At the PBEsol ΔSCF on r²SCAN geometries level, a pair made of Hf substituting for In and the O self-interstitial in IGZO (P2/m, monoclinic) (Ga and Zn ordered in rows, charge -1, on the O site with 1 Zn at 1.98 Å and 3 In at 2.15 to 2.17 Å and the In site with 6 O at 2.15 to 2.21 Å, atom: Zn with 6 O at 2.02 to 2.45 Å, 1.9 Å from the defect) (remark: such values missed their lab check, which had only other elements) shows a Zn 2p binding energy shift with respect to the pristine bulk of -0.60 eV.